Computed values

[strained cells' levels (r²SCAN, without spin-orbit coupling)] BeZnSe₂ (I4̄2d): holes' deformation potential = 1.5 eV